| Formula | Space group | System | Functional | Remark | Result |
|---|---|---|---|---|---|
| TaNiP | Pnma, no. 62 | crystal structure from r2SCAN, cell edges b, a, c in order of increasing length | HSE06 | - | specific Sharvin conductance, (111) plane 0.162 ×10¹⁵ S/m² |
| an O vacancy in a stack of amorphous Al2O3 between TaN(001) electrodes with 4.8 more O per nm² | - | 3.7 Å from the electrode's outer plane at interface 2, in the amorphous Al2O3, at a site bonded to 3 Al, 8.0×10¹³ per cm² | r2SCAN | one site in one model; includes a wider rearrangement of the stack; not checked against measurements | formation energy at the Fermi energy of the electrode, using the O2 molecule as the chemical potential reference 6.01 eV; O scavenging energy, site to electrode interstitial (negative if favorable) 5.02 eV; energy to move O from this site to the nearer interface (negative if favorable) 2.77 eV |
| COOH* dissociation to CO2* + H* at the (111) surface of copper | - | - | harmonic transition-state theory on RPBE//rev-vdW-DF2 | - | log10 k_fwd (s⁻¹) at 200 °C 1.8; log10 k_fwd (s⁻¹) at 300 °C 3.8; log10 k_fwd (s⁻¹) at 400 °C 5.3; log10(k_rev/s⁻¹) at 300 °C, per site at unit coverages -6.7 |
| wurtzite zinc oxide | P6_3mc, no. 186 | complex formed by a F-for-O substitution and a N-for-O substitution, ground-state configuration in each charge state | HSE06 | not checked against measurements | lowest eigenvalue of the elastic dipole tensor in charge state 0 (positive for lattice expansion) 4.7 eV; intermediate eigenvalue of the elastic dipole tensor in charge state 0 (positive for lattice expansion) 5.0 eV; elastic dipole tensor, max. principal value (q = 0, > 0 for expansion) 5.6 eV |
| cyclo[CCHCHCHCHCH] adsorbed on Al-terminated γ-TiAl(110) | - | - | rev-vdW-DF2 | - | total net Bader charge summed over the adsorbate atoms -0.88 e; adsorbate-induced work function change, one adsorbate per 1.37 nm² -0.42 eV; highest harmonic vibrational frequency of the adsorbate 3096 1/cm |
| InGaZnO4 in a low-density amorphous state at 5.24 g/cm³ | - | In atom (bonded to 5 O; 3.70 Å from the defect) at interstitial H (charge +1; as a hydroxyl; nearest metals Zn at 2.6 Å, Zn at 2.6 Å, In at 2.8 Å, In at 2.9 Å and Ga at 3.2 Å) | LAK on r2SCAN geometries | such values missed their lab check, which had only other elements; a learned potential made the glass | ¹¹⁵In NQCC (C_Q) 296 MHz |
| amorphous Al2O3 with 7.2 OH per nm² | - | reaction MoCl5 → MoCl4* + Cl* at a full inhibitor layer of (dimethylamino)dimethyl(octyl)silane (bound by SiMe2(nOct)(NMe2) + H* → SiC10H23* + C2H7N; 2.7 per nm²), less one molecule per cell,, 1.11 nm² cell | rev-vdW-DF2//r2SCAN+rVV10 | not checked against measurements; energies may be too low, as the slab itself rearranged; in the adsorbed product the ligand only bridges to the surface; one patch of a glass that a learned potential made; the slab has a lower form | ΔEr for forming the adsorbed products from the non-interacting reactants -0.75 eV |
| monoclinic hafnium oxide | - | complex formed by a vacant O site and a vacant O site, charge -3, spin 1/2, on the O site with 4 Hf at a mean 2.20 Å and the O site with 4 Hf at a mean 2.20 Å, about Ci symmetry, nucleus: Hf with 6 O at 2.07 to 2.28 Å, with the most spin, mean of 2 alike | HSE06 | - | net spin within the atom's Voronoi cell 0.147 electrons; integrated s spin density inside the atomic PAW sphere 0.001 electrons; PAW-sphere p spin population of the atom 0.002 electrons; d-projected spin magnetization within the atom's PAW sphere 0.106 electrons |
| adsorbate-free Mo (110) facet | - | C atom (in C2H5Zn; bonded to 3 H and C) of the adsorbed product of the step ZnEt2 → ZnEt* + Et*, surface concentration Γ = 0.89 nm⁻² | r2SCAN ΔSCF on r2SCAN+rVV10 geometries | not checked against measurements; the product may have lower forms; a charge-transfer final state, so the main line may lie higher | ΔEB(C 1s) relative to C bonded to 3 H and C in ZnEt2(g), after adding the adsorbate-free surface's work function Φ -1.40 eV; final-state (screening) part of the C 1s shift (relative to C bonded to 3 H and C in gaseous ZnEt2, after adding the adsorbate-free surface's work function) -1.91 eV |
| a-SiO2 with a surface OH coverage of 4.1 per nm² | - | reaction [C4H11O2Si]* + Mo(CO)6 → [C4H11O2Si]Mo(CO)5* + CO at a full inhibitor layer of butyltrihydroxysilane (bound by Si(nBu)(OH)3 + H* → SiC4H11O2* + H2O; 2.8 per nm²), less one molecule per cell,, at a gas pressure of 10 Pa, in a 1.45 nm² simulation cell | transition-state theory on ωB97M-V//r2SCAN+rVV10 | not checked against measurements; one patch of a glass that a learned potential made; the slab has a lower form; with estimated vibrations | activation energy for reaction out of the adsorbed state from the Arrhenius equation at 250 °C 1.33 eV; decadic logarithm of the rate coefficient in s⁻¹ for reaction out of the adsorbed state at 250 °C -0.2; log kb (base 10, backward reaction, s⁻¹) at 250 °C 7.6; log10 of the reaction probability per surface collision at 250 °C -9.4 |
| rutile tin dioxide | - | Y-for-Sn substitution | DD-RSH-CAM | a lower state may be missing; this method missed its lab check on levels | 0–0 transition energy for electron capture starting from charge state 0 2.38 eV; relaxation energy E_rel (electron capture, initial charge 0) 1.38 eV; average phonon energy for electron capture in charge state 0 48 meV; lower limit of the Huang-Rhys parameter for electron capture at q = 0 28.9; classical electron capture barrier ΔEb (initial charge 0) 0.18 eV; emission peak energy for radiative electron capture in charge state 0 0.99 eV |
| Si(100)-(2×1), with one H on each dimer atom | - | etch step H2O2(g) → H2O (near the surface, with no covalent bond to it) + O (on the site's own Si and its neighbour Si), with the surface's Si-Si (the named bond) parted (the first reaction of H2O2 near the Si-Si dimer bond of (*Ge)(*Si)(*SiH)SiH; Ge in place of one of the site's Si neighbours), 1.18 nm² cell | rev-vdW-DF2//r2SCAN+rVV10 | not checked against measurements | E_ads before reaction (negative = bound) -0.21 eV; reaction energy from the separated reactants to the product -5.11 eV |
| amorphous indium-gallium oxide (1:5 In:Ga) | - | Ga atom (with a share of the trapped electrons; neighbours O at 1.84, 1.89 and 2.03 Å; nearest metal Ga at 2.57 Å; 1.54 Å from the defect) at an O vacancy (charge 0; the missing O was bonded to 3 Ga; nearest metals Ga at 1.4 Å, Ga at 1.5 Å, Ga at 2.3 Å, Ga at 2.7 Å and Ga at 3.4 Å) | HSE06 ΔSCF on r2SCAN geometries | not checked against measurements; a learned potential made the glass; includes a lasting rearrangement of the glass | ΔBE(Ga 2p) relative to the Ga mean in the defect-free film -0.15 eV |
| pair of neutral Be and As atoms in vacuum | - | lowest electronic state found, head-on collision, vs. center-of-mass energy | scalar-relativistic MP2 | not checked against measurements | r_min at 1000 eV 0.3123 angstrom; r_min at 3000 eV 0.1878 angstrom |
| Ta on W's site in free-standing monolayer 2H-WTe2 | - | - | r2SCAN+rVV10 | such values missed their lab check | (0/-) level relative to the valence band maximum 0.37 eV; (0/-) level's depth below the conduction band minimum 0.81 eV; ε(0/-1) vs. vacuum -4.51 eV |
| gas-phase reaction Zn(CF3)Cl → ZnCl + CF3 | - | - | a collision-limit estimate on PBE0-D3(BJ) | not checked against measurements | log₁₀ of the upper-bound high-pressure-limit rate coefficient in s⁻¹ at 200 °C -12.2; log₁₀ of the upper-bound high-pressure-limit rate coefficient in s⁻¹ at 300 °C -6.9; log₁₀ of the upper-bound high-pressure-limit rate coefficient in s⁻¹ at 400 °C -3.2 |